When the reaction O-H* + Ru(EtCp)2 → O-Ru(EtCp)* + EtCpH (Ru(EtCp)2 = bis(ethylcyclopentadienyl)ruthenium) at a full inhibitor layer of HCOOH (bound by HCOOH + OH* → CHO2* + H2O; 1.4 per nm²), less one molecule per cell, on SiOCH, modeled as methylated amorphous SiO2 with 2.8 Si-CH3 and 1.4 OH per nm² (1.45 nm² cell, gas at 10 Pa) is calculated with transition-state theory on r²SCAN+rVV10 (remark: not checked against measurements; one patch of a glass that a learned potential made; the slab may have a lower form; with estimated vibrations), the base-10 logarithm of the per-site net rate in s⁻¹ at 150 °C, assuming no competing reactions is -25.4, the base-10 logarithm of the per-site net rate in s⁻¹ at 250 °C, assuming no competing reactions is -19.7 and the base-10 logarithm of the per-site net rate in s⁻¹ at 350 °C, assuming no competing reactions is -16.1.